First-principles data

Calculations on ZnRu$_{2}$Sc$_{3}$ [#123] with optB88-vdW yield a density of states N(E) averaged over approximately E$_{F}$ ± 0.2 eV of 0.648 states/eV per atom.